{"compound": "(110) L21-TiNi₂Al surface", "system": "slab thickness = 8.2 Å", "method": "WC", "remark": "doubtful: it includes the strain energy of another functional's geometry", "γ_surf [J m-2]": 2.02}
{"compound": "(010) barium monosilicide surface", "space_group": "Pnma, orthorhombic", "system": "slab thickness = 10.2 Å", "method": "DFT-PBEsol", "γ_surf [J m-2]": 0.65}
{"compound": "AlGeO3", "space_group": "P-31m", "system": "(11-20) surface, 7.3 Å film", "method": "DFT-HSE06", "γ_surf [J m-2]": 1.51}
{"compound": "(100) BaIrNiAs₂ surface", "space_group": "I4̄m2, tetragonal", "system": "slab thickness = 10.0 Å", "method": "DFT-PBEsol", "γ_surf [J m-2]": 0.86}
{"compound": "(112̄0) NbAu₂Ag surface", "space_group": "R3m, rhombohedral", "system": "slab thickness = 4.4 Å", "method": "MACE-MPA-0 (machine-learned potential)", "γ_surf [J m-2]": 1.15}
{"compound": "SrZn2Sn2", "space_group": "P21/m", "system": "(100) surface, 14.0 Å film", "method": "PET-OMat-S (machine-learned potential)", "γ_surf [J m-2]": 0.48}
{"compound": "(101) BaCo₂Si₂ surface", "space_group": "I4/mmm, tetragonal", "system": "slab thickness = 11.1 Å", "method": "MACE-MPA-0 (machine-learned potential)", "γ_surf [J m-2]": 1.22}
{"compound": "(112̄0) FePd₃ surface", "space_group": "R3̄m, rhombohedral", "system": "slab thickness = 5.4 Å", "method": "DFT-HSE06", "remark": "doubtful: it includes the strain energy of another functional's geometry", "γ_surf [J m-2]": 1.55}
{"compound": "(010) NbRh surface", "space_group": "P2₁/m, monoclinic", "system": "slab thickness = 13.6 Å", "method": "DFT (LDA)", "remark": "doubtful: it includes the strain energy of another functional's geometry", "γ_surf [J m-2]": 2.64}
{"compound": "(001) CmAs surface", "space_group": "Fm3̄m, cubic", "system": "slab thickness = 5.8 Å", "method": "DFT-PBEsol", "γ_surf [J m-2]": 0.78}
{"compound": "(101) Hf₄AlP surface", "space_group": "P4/mcc, tetragonal", "system": "slab thickness = 8.2 Å", "method": "PET-OMAD-S (machine-learned potential)", "γ_surf [J m-2]": 1.93}
{"compound": "Y3Cu4Si2", "space_group": "C2/m", "system": "(001) surface, 7.7 Å film", "method": "DFT (LDA)", "γ_surf [J m-2]": 1.41}
{"compound": "(112̄0) SrMgAgZn surface", "space_group": "R3m, rhombohedral", "system": "slab thickness = 4.7 Å", "method": "DFT-PBEsol", "γ_surf [J m-2]": 0.74}
{"compound": "(001) Mg₄In₃Ga₂ surface", "space_group": "C2/m, monoclinic", "system": "slab thickness = 8.9 Å", "method": "MS-B86bl", "remark": "doubtful: it includes the strain energy of another functional's geometry", "γ_surf [J m-2]": 0.66}
{"compound": "(101) TaRu₅Si₄ surface", "space_group": "P4/mmm, tetragonal", "system": "slab thickness = 8.6 Å", "method": "DFT-HSE06", "remark": "doubtful: it includes the strain energy of another functional's geometry", "γ_surf [J m-2]": 2.81}
{"compound": "(110) Sr₂Ca₂Mg surface", "space_group": "I4/mmm, tetragonal", "system": "slab thickness = 5.9 Å", "method": "r2SCAN+SOC", "γ_surf [J m-2]": 0.45}